First-principles data

We ran LDA on SnGe₃Se₂S₂ in Pm, no. 6 (remark: doubtful: it includes the strain energy of another functional's geometry) and found that its energy of mixing from SnGe3Se4 and SnGe3S4 in the Pm structure is -1.889 meV/atom.